Simulation summary

[hybrid DFT (HSE06)] Sb3Te2S in P-3m1: calculated energy gap = 0.0 eV
[HSE06+D3] GeAs2Te4 in R-3m: calculated energy gap = 0.2 eV
[hybrid DFT (HSE06)] Ge7WF32 in R3m: calculated energy gap = 1.9 eV
[hybrid DFT (HSE06)] CeHf7O16 in P-1: calculated energy gap = 3.8 eV
[DFT (r2SCAN)] L12 Ni3Cu: calculated energy gap = 0.0 eV
[DD-r2SCANH with spin-orbit coupling] Sr6ZrO8 in #225: calculated energy gap = 6.7 eV
[DFT (r2SCAN)] YTa3N6 in #11: calculated energy gap = 0.0 eV
[evGW0] MgCd3S4 in P-43m: calculated energy gap = 3.3 eV
[hybrid DFT (HSE06)] Lu16V15O60(PO4) in #119: calculated energy gap = 4.5 eV
[DFT (r2SCAN)] Mn3Fe13 in #38: calculated energy gap = 0.0 eV
[HSE06+D3] AgIn3Sb2Te2 in #115: calculated energy gap = 0.6 eV
[hybrid DFT (HSE06)] Cr2TcSe4 in C2/m: calculated energy gap = 0.0 eV
[G0W0 with spin-orbit coupling] Ba2Nb2O7 in C2/m: calculated energy gap = 6.4 eV
[hybrid DFT (HSE06)] SrMg2(PO4)2 in #147: calculated energy gap = 6.7 eV
[hybrid DFT (HSE06)] ZrTeS in #156 (remark: without spin-orbit coupling): calculated energy gap = 0.3 eV
[DFT (PBEsol)] palladosilicide (Pd2Si): calculated energy gap = 0.0 eV [experiment: band gap 0 eV (a metal, no gap)]